Calculated properties

Compound	Space group	Case	Functional	Remark	Surface energy [J/m²]
LaCu2Sb2	P4/nmm	(100) surface	r2SCAN+rVV10	-	0.79
ThSi$_{2}$(21$\bar{3}$0) surface	No. 191	-	r²SCAN	-	0.98
CoPtAl(001) surface	No. 63	-	r²SCAN	perhaps lowered by a distortion	1.72
NiAl$_{2}$(100) surface	No. 139	NM calculation	r²SCAN	-	1.68
Hf$_{2}$AlSi(100) surface	No. 38	-	r²SCAN	-	2.03
Er$_{9}$Fe$_{10}$Ge$_{10}$(010) surface	No. 71	-	r²SCAN	-	1.58
Tl4GeS4	Cc	(22-1) surface	r2SCAN+rVV10	-	0.31
Ni$_{7}$PtGe$_{8}$(100) surface	No. 2	NM calculation	r²SCAN	-	1.44
Mg$_{2}$CdZn$_{2}$Te$_{5}$(221) surface	No. 5	-	r2SCAN+rVV10	-	0.43
Ca5Bi6O8Cl12	Immm	(013) surface	r²SCAN	-	0.58
Ti$_{3}$MoB$_{4}$(10$\bar{1}$) surface	No. 6	-	r²SCAN	-	3.36
Cd2SnGeP4	I-4	(121) surface	r²SCAN	-	0.76
SrPt$_{2}$Cd$_{4}$(110) surface	No. 136	-	r2SCAN+rVV10	-	1.11
SrCuScS$_{3}$(132) surface	No. 63	-	r²SCAN	-	0.70
TiCd(001) surface	No. 129	-	r²SCAN	-	0.95
Sc$_{4}$O(010) surface	No. 64	-	GGA-PBEsol	-	1.23
LaZn$_{5}$(20$\bar{2}$1) surface	No. 191	-	r²SCAN	-	1.14
ScSe$_{5}$(041) surface	No. 63	-	LDA	perhaps lowered by a distortion	0.17
chalcopyrite CdSnP2	I-42d	(102) surface	r²SCAN	-	0.73
SrBi3O6	R-3	(11-20) surface	r²SCAN	perhaps lowered by a distortion	0.31
Mn$_{2}$Co$_{4}$NiSiB$_{2}$(310) surface	No. 127	-	r²SCAN	-	2.59
Ba$_{7}$Nb$_{4}$MoO$_{20}$(11$\bar{2}$2) surface	No. 156	-	r2SCAN+rVV10	-	0.97
ScZr$_{4}$N$_{5}$(310) surface	No. 87	-	r²SCAN	-	1.58
HfZr$_{2}$Co$_{9}$(10$\bar{1}$7) surface	No. 166	-	r²SCAN	-	2.44